r2SCAN+rVV10 shifted to the HSE06 gap predicts that BaSn<sub>3</sub>S<sub>6</sub> (P2<sub>1</sub>/m) has a calculated E<sub>onset</sub> − E<sub>g</sub> of 0.30 eV, a photon energy at which the direct absorption coefficient reaches 10 μm⁻¹ of 1.57 eV, a direct-transition absorption coefficient α(589 nm) of 10 per μm and a theoretical maximum power conversion efficiency of a 0.5 μm thick solar cell from direct absorption of 23.9 %.